First-principles data

With PBE, we obtain for monoclinic ordered Hf0.25Zr0.25Ti0.5O2 [Pm] ((001) in-plane biaxial strain of +1%) an elastic strain energy of 1.967 meV/atom and an avg. in-plane stress (+ = tension) of 2.868 GPa.